formula & system & theory & remark & transition level above valence band of In0.5Ga0.5As (-2/-3) [eV] & transition level below conduction band of In0.5Ga0.5As (-2/-3) [eV] & transition level above valence band of amorphous Al2O3 (-2/-3) [eV] & transition level below conduction band of amorphous Al2O3 (-2/-3) [eV] \\
\hline
an In vacancy near the interface of Al2O3 on In0.5Ga0.5As(110) & 7.0 Å into the In0.5Ga0.5As from interface 2, the lower (110) face of In0.5Ga0.5As against Al2O3, at a site bonded to 4 As & HSE06 & one site in one model; one charge is only metastable; this method missed its lab check & 0.55 & -0.03 & 3.89 & 1.54 \\